DFT results

Q: What does r²SCAN give for YSc2MgPt4 (R-3m)?
A: The hyperbolic window width is 0.00 eV and the average interband dielectric loss factor ε″ over the 800–2500 nm band is 41.

Q: What does r²SCAN give for Nb2PdAu (P4/mmm, no. 123)?
A: The hyperbolic window width is 0.00 eV and the average interband dielectric loss factor ε″ over the 800–2500 nm band is 40.

Task: estimate the r²SCAN result for YScB4 (Immm, no. 71).
Answer: hyperbolic window width 0.00 eV and average interband dielectric loss factor ε″ over the 800–2500 nm band 2.2

Q: What does r²SCAN give for Ca3Pd4Sb2 (C2/m, no. 12)?
A: The hyperbolic window width is 0.20 eV and the average interband dielectric loss factor ε″ over the 800–2500 nm band is 25.

Q: What does r²SCAN give for Ba2Au3Sn6 (P-62m, no. 189)?
A: The hyperbolic window width is 0.00 eV and the average interband dielectric loss factor ε″ over the 800–2500 nm band is 37.

Task: estimate the r²SCAN result for Co2Ni (I41/amd, no. 141).
Answer: hyperbolic window width 0.00 eV and average interband dielectric loss factor ε″ over the 800–2500 nm band 40

Task: estimate the r²SCAN result for MoNiPt2 (Pmmm, no. 47).
Answer: hyperbolic window width 0.00 eV and average interband dielectric loss factor ε″ over the 800–2500 nm band 49

Q: What does r²SCAN+rVV10 give for PaSe5 (Cmcm)?
A: The hyperbolic window width is 0.26 eV and the average interband dielectric loss factor ε″ over the 800–2500 nm band is 5.5.

Q: What does r²SCAN give for TaNb2C2 (R-3m, no. 166)?
A: The hyperbolic window width is 0.00 eV and the average interband dielectric loss factor ε″ over the 800–2500 nm band is 36.

Q: What does r²SCAN give for AgAl6 (R-3m)?
A: The hyperbolic window width is 0.00 eV and the average interband dielectric loss factor ε″ over the 800–2500 nm band is 107.

Task: estimate the r²SCAN result for ordered Mg0.75Zn0.25Ga (C2/m, no. 12).
Answer: hyperbolic window width 0.00 eV and average interband dielectric loss factor ε″ over the 800–2500 nm band 52

Q: What does r²SCAN give for LaRh2Si2 (P4/nmm, no. 129)?
A: The hyperbolic window width is 0.00 eV and the average interband dielectric loss factor ε″ over the 800–2500 nm band is 39.

Task: estimate the r²SCAN result for Ba3Sc2O7 (I4/mmm, no. 139).
Answer: hyperbolic window width 0.00 eV and average interband dielectric loss factor ε″ over the 800–2500 nm band 4.7

Task: estimate the r²SCAN result for PdPt2Zn8 (Immm, no. 71).
Answer: hyperbolic window width 0.00 eV and average interband dielectric loss factor ε″ over the 800–2500 nm band 37

Task: estimate the r²SCAN result for Li4Pt (I4/m, no. 87).
Answer: hyperbolic window width 0.00 eV and average interband dielectric loss factor ε″ over the 800–2500 nm band 31

Q: What does r²SCAN give for Tb5Au2Sb (I4/mcm)?
A: The hyperbolic window width is 0.00 eV and the average interband dielectric loss factor ε″ over the 800–2500 nm band is 36.